Task: estimate the r²SCAN result for BaTi₂O₅ in C2/m.
Answer: per cent change in a-axis length for a unit-cell volume change of 1 per cent 0.23, percent change in lattice parameter b per 1% change in volume 0.14 and percent change in lattice parameter c per 1% change in volume 0.62

Q: What does r²SCAN give for alpha-AgAlO₂?
A: The per cent change in a-axis length for a unit-cell volume change of 1 per cent is 0.38 and the percent change in lattice parameter c per 1% change in volume is 0.24.

Q: What does r2SCAN+U give for LiNiO₂ in C2/m?
A: The per cent change in a-axis length for a unit-cell volume change of 1 per cent is 0.34, the percent change in lattice parameter b per 1% change in volume is 0.20 and the percent change in lattice parameter c per 1% change in volume is 0.48.

Q: What does r²SCAN give for ErPt₂Si₂ in P4/nmm?
A: The per cent change in a-axis length for a unit-cell volume change of 1 per cent is 0.44 and the percent change in lattice parameter c per 1% change in volume is 0.12.

Q: What does r2SCAN+rVV10 give for Hg₂Cd₂ZnSe₅ in I4̄m2?
A: The per cent change in a-axis length for a unit-cell volume change of 1 per cent is 0.36 and the percent change in lattice parameter c per 1% change in volume is 0.28.

Task: estimate the r²SCAN result for Cu₂MgIn₂S₅ in Cm.
Answer: per cent change in a-axis length for a unit-cell volume change of 1 per cent 0.33, percent change in lattice parameter b per 1% change in volume 0.31 and percent change in lattice parameter c per 1% change in volume 0.36

Q: What does r²SCAN give for Ag₂NiCr₃Se₈ in R3̄m?
A: The per cent change in a-axis length for a unit-cell volume change of 1 per cent is 0.35 and the percent change in lattice parameter c per 1% change in volume is 0.29.

Task: estimate the r²SCAN result for LaGe₅ in Immm.
Answer: per cent change in a-axis length for a unit-cell volume change of 1 per cent 0.31, percent change in lattice parameter b per 1% change in volume 0.28 and percent change in lattice parameter c per 1% change in volume 0.41

Q: What does r²SCAN give for GdCuO₂ in P6₃/mmc?
A: The per cent change in a-axis length for a unit-cell volume change of 1 per cent is 0.42 and the percent change in lattice parameter c per 1% change in volume is 0.16.

Task: estimate the r2SCAN+U result for Ba4MnRuO8 in Cmmm.
Answer: per cent change in a-axis length for a unit-cell volume change of 1 per cent 0.33, percent change in lattice parameter b per 1% change in volume 0.34 and percent change in lattice parameter c per 1% change in volume 0.33

Q: What does r²SCAN give for LiCaSb in Pnma?
A: The per cent change in a-axis length for a unit-cell volume change of 1 per cent is 0.32, the percent change in lattice parameter b per 1% change in volume is 0.14 and the percent change in lattice parameter c per 1% change in volume is 0.53.

Q: What does r²SCAN give for CuZrF₆ in P1̄?
A: The per cent change in a-axis length for a unit-cell volume change of 1 per cent is 0.50, the percent change in lattice parameter b per 1% change in volume is 0.62 and the percent change in lattice parameter c per 1% change in volume is 0.06.